two-atom system of uncharged Mg and Co in free space, stationary Mg atom bombarded by Co at the stated lab energy, classical treatment, repulsive wall only, lowest state found; scalar-relativistic r2SCAN (remark: not checked against measurements); nuclear stopping cross-section ε_n at an incident energy of 342 eV: 393 eV Å²; nuclear stopping cross-section ε_n at an incident energy of 1027 eV: 691 eV Å²; nuclear stopping cross-section ε_n at an incident energy of 3425 eV: 1080 eV Å²; nuclear stopping cross-section ε_n at an incident energy of 10274 eV: 1490 eV Å²
planar-constrained hexagonal h-GaN with 16.7% of the cations replaced by La, Ga₄₀La₈N₄₈ SQS supercell, one configuration, coherent with wurtzite (0001) at +1% biaxial strain; r2SCAN+rVV10 (remark: not checked against measurements); a-axis lattice parameter: 3.346 Å; lattice constant c: 5.330 Å
amorphous HfO₂ on an amorphous Al₂O₃ substrate, O atom (bonded to 4 Hf at 2.11 to 2.53 Å; 4.5 Å from the defect's centre; 3.4 Å into the amorphous HfO2 from the interface) at an O vacancy (charge +2; 4.1 Å into the amorphous HfO2 from the interface) in a stack; PBEsol ΔSCF on HSE06 geometries (remark: atoms' shifts narrowly missed their lab check; one small model of the interface); defect-induced shift in the O 1s binding energy of the same atom: 0.31 eV; initial-state O 1s binding energy shift relative to the same atom in the defect-free structure: 0.39 eV; final-state contribution to the O 1s core-level shift relative to the same atom without the defect: -0.08 eV
theta-CuAl₂, Ag_{Al}; r2SCAN (remark: not checked against measurements); defect relaxation volume: 1.7 Å³; strain derivative of the formation energy under tensile biaxial strain in the (001) plane: -59 meV/%; strain derivative of the defect formation energy under uniaxial tension along [100]: -19 meV/%
bare (0001) surface of α-Al₂O₃, etch step *OH + *OH → *O + H2O(g) (H2O forming from OH and a neighbouring OH; once the site has reacted with 2 HF), 1.37 nm^2 surface supercell; transition-state theory on r2SCAN+rVV10 (remark: not checked against measurements; the initial surface may have a lower form; the products lie above the transition state); base-10 logarithm of the rate constant over the barrier, in s⁻¹, at 25 °C: -12.1; base-10 logarithm of the rate constant over the barrier, in s⁻¹, at 250 °C: -1.0; base-10 logarithm of the rate constant over the barrier, in s⁻¹, at 600 °C: 4.9
reaction Ir(hfac)* → Ir* + hfac* on Ir(111), hfac: hexafluoroacetylacetonate; harmonic transition-state theory on RPBE//rev-vdW-DF2 (remark: the barrier may be too low, as DFT didn't follow the whole path; DFT didn't follow the whole path); log10 of the rate constant of the forward reaction in s⁻¹ at 200 °C: -8.4; log10 of the rate constant of the forward reaction in s⁻¹ at 300 °C: -4.7; log10 of the rate constant of the forward reaction in s⁻¹ at 400 °C: -2.2; log10 of the site-normalized backward rate constant in s⁻¹ at unit coverages, 300 °C: 13.1
HCl on pristine freestanding graphene, associative (non-dissociative) adsorption at 0.77 nm⁻²; r2SCAN+rVV10; Bader charge on the adsorbate (net, positive for electron loss): -0.02 e; ΔΦ_ads: 0.33 eV
solid Ga2(C2H7N2)2(Me)4 (C2H7N2 has SMILES CN(C)[NH-]), molecular crystal, SG P-1, 1 f.u./primitive cell; PBE0-D4//rev-vdW-DF2 (remark: the same calculation in rev-vdW-DF2 missed its lab check on differences between like compounds; melting and decomposition are ignored; this method overstates metal-organics' vapor pressures, on average over tenfold); common logarithm of the equilibrium vapor pressure in Pa at 25 °C: 1.1; common logarithm of the equilibrium vapor pressure in Pa at 75 °C: 3.3; common logarithm of the equilibrium vapor pressure in Pa at 125 °C: 5.0; temperature for a sublimation pressure of 1 Torr: 319 K
Be_Al at the 180° (10-10) domain wall in wurtzite AlN, inversion domain boundary of zigzag IDB* type, charge state -1, wall area per defect 185 Å²; r2SCAN+rVV10; minimum bond length at Be in the minimum-energy configuration at the domain wall: 1.81 Å; Bader charge on Be at the lowest-energy domain-wall site: 1.73 e; min. Be bond length (preferred domain): 1.82 Å; q_Bader(Be) in the preferred domain: 1.73 e
a-InGaZnO₄ obtained at a quenching rate of 3 K ps⁻¹, O atom (bonded to 2 In and 2 Ga; 2.71 Å from the defect) at interstitial H (charge -1; as H on metal; nearest metals In at 1.8 Å, Ga at 2.1 Å, Ga at 2.6 Å, Ga at 2.8 Å and Ga at 2.8 Å); r2SCAN (remark: such values missed their lab check; a learned potential made the glass; usually not the lowest form at this charge; includes a lasting rearrangement of the glass); C_Q (e²qQ/h) of ¹⁷O: -4.28 MHz; quadrupolar asymmetry parameter η_Q: 0.79
2H-WSe₂ (P6₃/mmc, no. 194), V_{Se}, 2H polytype, at the measured lattice, charge 0, atom: Se with 3 W at 2.49 Å, 3.5 Å from the defect; r2SCAN ΔSCF (remark: such values missed their lab check, which had only other elements); Se 3d BE shift vs. pristine crystal: -0.09 eV; Se 3d initial-state CLS vs. defect-free bulk: -0.10 eV; ΔE_B(Se 3d) due to final-state effects (vs. the pristine host): 0.01 eV
isolated slab with 5 metal-atom layers built from bulk ferroelectric Pca21 ZrO₂ in the (111) orientation, polar axis ∥ c, double-sided H₂O adsorption at 5 per 46 Å² per face; r2SCAN+rVV10 (remark: not checked against measurements; some molecules are loosely bound and turn easily; sensitive to the arrangement of H); vacuum level offset ΔE_vac (positive polar face minus negative polar face): -2.07 eV; ionization energy shift with respect to the bare film (referenced to the bulk band edge, average of both faces): -0.98 eV
zinc blende Al0.75Sc0.25N with Zn on 4.17% of the cation sites and O on 4.17% of the anion sites, stress-free, one quasi-random Al34Sc12Zn2N46O2 cell; HSE06 on r2SCAN+rVV10 geometries (remark: this method missed its lab check); theoretical energy gap (counting any defect levels): 3.91 eV
N on O's site in amorphous Ga2O3, at an O site originally bonded to Ga at 1.79 Å, Ga at 1.86 Å, Ga at 1.98 Å; HSE06 (remark: a learned potential made the glass; not checked against measurements, and a related check on crystals missed; a single hole may be bound too weakly; one site in one model); effective correlation energy U_eff: 0.92 eV
bixbyite Y₂O₃, Oᵢ, charge -1, spin 1/2, about C1 symmetry, nucleus: Y with 7 O at 2.26 to 2.38 Å, 2.26 Å from the atom with the most spin, mean of 2 alike; HSE06 (remark: this charge is never the stable one; the isotropic part lacks core polarization); A_iso(⁸⁹Y): 7.44 MHz; anisotropic ⁸⁹Y hyperfine parameter b (A∥ = a + 2b): -0.62 MHz
monoclinic HfO₂, Mg_{Hf}, total spin moment of 1 μB in the +1 charge state and 0 μB in the 0 charge state; HISS (remark: the same atoms are lower as another defect; from an extrapolated curve; such values missed their lab check); reorganisation energy λ for q = +1, starting at the q = 0 equilibrium geometry: 1.50 eV; Huang–Rhys factor in charge state +1, starting from the geometry of charge state 0: 40
fcc Cu(111) under a thin melt-quenched AlN layer, layer of 43 atoms per nm², mean of 2 samples, 89 Å² surface cell; LAK + Boltzmann transport (remark: the same calculation in r2SCAN missed its lab check; a learned potential made the layer; a lower electronic state was found but not used); diffuse scattering fraction 1 - p (0 for specular scattering): 0.612; Δρ·d per surface, thick-film limit: 7.19 μΩ cm nm
the gas-phase dissociative electron attachment e⁻ + MgEt(NH2) → MgEt⁻ + NH2; CCSD(T)//ωB97X-D3(BJ) (remark: not checked against measurements); 0 K thermochemical limit for the reaction: 2.69 eV
the gas-phase dissociation c-C4F8O → C4F7O (SMILES F[C]1OC(F)(F)C(F)(F)C1(F)F) + F, parent molecule: octafluorotetrahydrofuran; r2SCAN-D4//ωB97X-D3(BJ) (remark: not checked against measurements); BDE(0 K): 5.04 eV
low quartz (SiO₂), Feᵢ, lowest-energy structure on the migration pathway; PBEsol (remark: the supercell may bias an open shell's anisotropy; not checked against measurements); lowest diagonal component of the elastic dipole tensor in its principal axes, for charge state +1 and a Fermi level at the valence band edge (positive if it swells the crystal): 0.5 eV; second-largest principal value of the elastic dipole tensor P_ij at q = +1 with the Fermi level at the valence band edge (positive sign for expansion): 1.0 eV; largest elastic dipole eigenvalue at charge +1, Fermi energy at the valence-band maximum (positive if the lattice expands): 4.1 eV
borophosphosilicate glass with three B and two P to 14 Si (modelled as Si28B6P4O75), one He atom, at one cell's bottleneck, in a ring of 4 Si, 1 B, 2 P and 7 O atoms, centred 2.03 Å from the nearest atom of the undisturbed glass, closest contact He to O 2.33 Å; r2SCAN on r2SCAN+rVV10 geometries (remark: not checked against measurements; the glass is a bond-switching model); activation energy of permeability (peak of the lowest-barrier path across the glass, gas-phase reference): 0.39 eV; bottleneck energy of the easiest diffusion path through the glass, relative to the most stable site: 0.39 eV
B at the Σ3 (111)[1-10] symmetric tilt grain boundary in bcc Mo, interstitial, 1.45 solute atoms/nm²; LAK + Landauer transport (remark: the same calculation in r2SCAN missed its lab check on pure metals' clean boundaries; may not be converged); solute-induced increase in specific grain boundary resistance: 0.013 fΩ m²; RA product: 0.817 fΩ m²; mean electron reflection probability: 48.7 %; ballistic Landauer conductance per unit area: 0.5961 ×10¹⁵ S/m²
wurtzite Al₀.₇₅Sc₀.₂₅N with 16.7% La on the cation sublattice, (0001) layer under equibiaxial strain of -2%, one Al₂₈Sc₁₂La₈N₄₈ special quasi-random cell, domain-wall-free polarity inversion through the h-BN-like layered structure; r2SCAN+rVV10; mean anion displacement between the two polarization states, relative to the cations: 1.231 Å; path-averaged Z* per anion: -2.91 e
anatase TiO2 with 2 Al for Ti and 1 Mo for Ti in 8 formula units, lowest arrangement found, stress-free, space group Cm; r2SCAN+rVV10 (remark: not checked against measurements); theoretical energy gap: 2.39 eV
(01-12) InF₃, ligand transfer F* + Si(CH3)4 → CH3* + SiF(CH3)3, which hands CH3 to a top In atom (originally bonded to 6 F), 1.17 nm^2 surface supercell; transition-state theory on HSE06-D3(BJ)//r2SCAN+rVV10 (remark: r2SCAN+rVV10 missed its lab check on barriers; a lower path may exist); base-10 logarithm of the forward rate constant in s⁻¹ at 150 °C, with the adsorbed state as the initial state: 2.2; base-10 logarithm of the forward rate constant in s⁻¹ at 250 °C, with the adsorbed state as the initial state: 4.2; base-10 logarithm of the forward rate constant in s⁻¹ at 350 °C, with the adsorbed state as the initial state: 5.5
gas-phase DI channel e⁻ + NBr₃ → 2e⁻ + NBr₂⁺ + Br; CCSD(T)//ωB97X-D3(BJ) (remark: not checked against measurements); 0 K thermochemical limit for the reaction: 10.70 eV
reaction ICN(g) + e⁻ → CN⁻(g) + I(g), parent molecule: cyanogen iodide; CCSD(T)//ωB97X-D3(BJ) (remark: not checked against measurements); 0 K thermochemical limit for the reaction: -0.60 eV
gas-phase dissociative ionization e⁻ + Si(NEtMe)(OMe)3 → Si(NEtMe)(OMe)2 + OCH3⁺ (rearranged) + 2 e⁻; ωB97M-V//ωB97X-D3(BJ) (remark: not checked against measurements); 0 K thermochemical limit for the reaction: 12.47 eV
the gas-phase dissociative ionization e⁻ + Ni(CO)3(NCMe) → Ni(CO)2(NCMe)⁺ + CO + 2 e⁻, NCMe: acetonitrile; ωB97M-V//ωB97X-D3(BJ) (remark: not checked against measurements; far from the other functionals; the double hybrid and the other functionals disagree); 0 K thermochemical limit for the reaction: 7.07 eV
CH₂CHCCH on (010)-oriented NiSi with a mixed Ni/Si terminating layer (crystal axes chosen so that b < a < c); optB88-vdW//rev-vdW-DF2 (remark: the same calculation in rev-vdW-DF2 missed its lab check); adsorption energy E_ads (negative = bound): -3.32 eV; energy of formation from CH₄(g) and H₂(g): 3.47 eV
N-doped amorphous In-Zn-O (one N_O, In:Zn = 5:1), E_F at the CBM, chemical potentials referenced to ½N₂ and ½O₂; r2SCAN (remark: a learned potential made the glass; not checked against measurements, and a related check on crystals missed; a single hole may be bound too weakly); root-mean-square deviation of the formation energy from its site average, charge 0: 0.22 eV
the gas-phase silylation Ru(Me-amd)2(CO)2 + SiH4 → Ru(Me-amd)(SiH3)(CO)2 + HMe-amd, HMe-amd: N,N'-dimethylacetamidine, Me-amd: N,N'-dimethylacetamidinate; transition-state theory with Eckart tunneling on r2SCAN-D4//ωB97X-D3(BJ) (remark: not checked against measurements); log10(k_∞/cm³ molecule⁻¹ s⁻¹) at 100 °C: -22.6; log10(k_∞/cm³ molecule⁻¹ s⁻¹) at 200 °C: -20.8; log10(k_∞/cm³ molecule⁻¹ s⁻¹) at 300 °C: -19.6; log10(k_∞/cm³ molecule⁻¹ s⁻¹) at 400 °C: -18.7